DFT results

When BiSrCsBr₆ [P312, #149] is calculated with r²SCAN+D4, the average high-frequency dielectric constant is 2.892, the orientationally averaged refractive index in the long-wavelength limit is 1.701 and the birefringence (ne − no) is -0.093.

We ran DFT (PBEsol) on Zn₄SeS₂Te [I4̄, #82] and found that its average high-frequency dielectric constant is 7.265, its orientationally averaged refractive index in the long-wavelength limit is 2.695 and its birefringence (ne − no) is 0.018.

We ran r²SCAN+D3(BJ)-ATM on Ba2ZrTiO6 [Fm-3m] and found that its average high-frequency dielectric constant is 5.126, its orientationally averaged refractive index in the long-wavelength limit is 2.264 and its birefringence (ne − no) is 0.000.

We ran DFT (PBEsol) on HgNaCsS₂ [I4̄m2, #119] (remark: doubtful) and found that its average high-frequency dielectric constant is 5.910 and its orientationally averaged refractive index in the long-wavelength limit is 2.431.